Simulation summary

Compound  Case  Theory  Remark  Result
anatase-phase TiO₂ in which 2 In and 1 Mo replace Ti atoms in a cell of 16 formula units  lowest-energy configuration found, relaxed to zero stress, space group C2, parent anatase axes with a ≤ b, single domain at 0 K and constant strain  PBEsol  the same calculation in r2SCAN+rVV10 missed its lab check; functionals disagree on whether it's polar; seems to include a switch that may be irreversible; the cell is polar, so this may be a frozen ferroelectric's response  large-signal εr (E ∥ b, ±1 MV/cm) 83.4; P_ind along b (E = 1 MV/cm, stiffer sense) 4.80 μC/cm2; Wst (1 MV/cm, E ∥ b, stiffer sense) 2.35 J/cm³; change in polarization on applying 1 MV/cm along the softer of the ±b directions 9.79 μC/cm2; energy stored per unit volume in a 1 MV/cm field along the softer of the ±b directions 2.47 J/cm³
PbTiO₃ in its perovskite form  (111) film at -2% biaxial strain, space group P1, pseudocubic axes a ≤ b ≤ c, single domain at 0 K and fixed strain  PBEsol  the same calculation in r2SCAN+rVV10 missed its lab check; functionals give different space groups; the field probably drives it into or near another form; the cell is polar, so this may be a frozen ferroelectric's response  ΔD/(ε0 ΔE) normal to the film between E = ±1 MV/cm 108; electric-field-induced polarisation at 1 MV/cm along the stiffer of the two film-normal directions 6.41 μC/cm2; out-of-plane energy storage density at 1 MV/cm (stiffer polarity) 2.93 J/cm³